Simulation summary

Hf5MnSn2 in I4/mcm; DFT (r2SCAN); saturation magnetic polarisation Js 0.038 T; spin polarisation at the Fermi level 21 %
BaAuUTe3 in Cmcm; r2SCAN+rVV10; saturation magnetic polarisation Js 0.18 T; spin polarisation at the Fermi level 100 %